DFT results

cubic C (space group Fd-3m) (+3% isotropic strain within the (110) plane) was studied in PBEsol+D3(BJ) (remark: without LO-TO splitting), where its highest phonon wavenumber at q = 0 (without LO–TO splitting) equals 1294 cm⁻¹. When unstrained C (diamond, Fd-3m) is measured, the highest zone-centre phonon is 1332 cm⁻¹ (single crystal, T2g, Raman).
Within DFT (LDA), trigonal Mg3S2Te (space group P3m1) is found to have an atomic volume of 25.0 Å^3/atom.
monoclinic PdP2 (space group C2/c) (+0.5% isotropic strain within the (001) plane) was studied in PET-OMat-S (machine-learned potential), where its elastic strain energy equals 0.500 meV atom⁻¹ and its ⟨σ_∥⟩ (tension positive) equals 0.936 GPa.
Within DFT-PBE, Ba2CaHf3O9 (space group Amm2) (-1.2% uniaxial strain along [100]) is found to have a d_max from Ba to its first coordination shell of 3.652 Å and an avg. transverse strain ε_T of 0.271 %.